Calculated properties

Within DFT (PBEsol), a (110)-oriented ScZr4Cu surface [P4/mmm] (thickness t = 6.7 Å) is found to have a work function of 3.67 eV.
Within r²SCAN+D3(BJ), silicon on the nitrogen site (Si_N) in rock salt YN (1 of 27 replaced) is found to have a substitution energy of 6.57 eV.
Within r²SCAN+SOC, the neutral calcium self-interstitial (Ca_i) in BaCa3Al8 [Cm] (supercell size: 36 atoms) is found to have a density of states within about 0.4 eV of the Fermi level of 0.462 states/eV per atom.
Within revTPSS, Mg4CuSe5 [Immm] (remark: doubtful: it includes the strain energy of another functional's geometry) is found to have an energy of formation of -1.04 eV/atom.
Copper on the gold site (Cu_Au) in Au3Ag3Al2 [P-62m] (1 of 9 replaced) was studied in r2SCAN meta-GGA, where its density of states within about 0.4 eV of the Fermi level equals 0.203 states/eV per atom.
Within SCAN+rVV10, a (100) surface slab of Ni2Si (about 8 Å thick, with cobalt in place of the outermost nickel) is found to have a density of states within about 0.2 eV of the Fermi level of 0.341 states/eV per atom, a spin polarisation near the Fermi level of -5.27 % and a largest spin moment on one atom of 1.265 μB.
Tellurium on the sulfur site (Te_S) (next to 2 Cd and 2 Zn) in CdZnS2 [I-4m2] (1 of 16 replaced) was studied in DD-RSH-CAM, where its calculated widest gap near the Fermi level equals 2.579 eV and its calculated gap between filled and empty levels equals 2.579 eV.
Within MACE-MPA-0 (machine-learned potential), Au5Ag6Ga [Immm] (remark: without LO-TO splitting) is found to have a top optical phonon of 136 cm-1.
Within DFT (PBEsol), Y6Pb3GeSi4 [P1] is found to have a volume of 23.1 Å³/atom.
Mg3SSe2 [Cc] was studied in N12-SX, where its calculated smallest direct gap equals 4.108 eV.
Within HSE06 hybrid DFT, a (001) surface slab of Pd4Au3 (~10 Å thick ({110} of the parent cubic lattice), outermost Pd replaced by Ag) is found to have a calculated band gap of 0.00 eV.
Within r2SCAN meta-GGA, a (110)-oriented V3PdCu surface [I4mm] (thickness t = 8.5 Å) is found to have a work function of 4.69 eV.